First-principles data

crystal & case & functional & work function shift on adsorption at 1 adsorbate per 1.93 nm² [eV] & top harmonic vibrational frequency of the adsorbed species [cm^-1] \\
\hline
Al(iPr-amd)Cl adsorbed on Al-terminated Ni2Al3(10-11) & iPr-amd: N,N'-diisopropylacetamidinate & rev-vdW-DF2 & -0.13 & 3048 \\